Computed values

We ran PBEsol on an intermetallic PtPdZn$_{2}$(110) slab [Cmcm, no. 63] (10.4-Å-thick slab) (remark: doubtful) and found that its density of electronic states g(E) within roughly 0.2 eV on either side of the Fermi level is 0.345 states/eV per atom.
When Sb substituting for Te in ZnHgSTe [R3m] (1 in 7) is calculated with PBE, the unit-cell parameter a is 4.297 angstrom, the c is 21.09 angstrom, the average bond length at the dopant site (4 nearest neighbors) is 2.645 angstrom and the ΔV/V (per-atom volumes) is -0.098 %.